DFT results

[HSE06] Th₂O₂NF (R3m, no. 160): magnetization M = 0.00 μB per atom
[r2SCAN] Bi2Sb2Te3 (R-3m): magnetization M = 0.00 μB per atom
[r2SCAN] ordered Ge₀.₇₅Si₀.₂₅ (I4̄2d, no. 122): magnetization M = 0.00 μB per atom
[r2SCAN] PtNa₂H₅ (P4/mmm, no. 123): magnetization M = 0.00 μB per atom
[r2SCAN] RbCd(CO3)F (P-6): magnetization M = 0.00 μB per atom
[r2SCAN] WO3 (R3): magnetization M = 0.00 μB per atom
[r2SCAN] Ba2MgH6 (P-3m1): magnetization M = 0.00 μB per atom
[r2SCAN] PtCa₂Sr (Cmcm, no. 63): magnetization M = 0.00 μB per atom